* interstitial O in a stack of monoclinic HfO2(010) between TiN(001) electrodes with 7.5 more O per nm², 5.5 Å from the electrode's outer plane at interface 1, in the monoclinic HfO2, 9.4×10¹³ per cm²: LAK (remark: one site in one model; includes a wider rearrangement of the stack; a lone defect's would differ; only one void was searched; not checked against measurements) formation energy at the electrode's Fermi level (against O2 molecules) -0.58 eV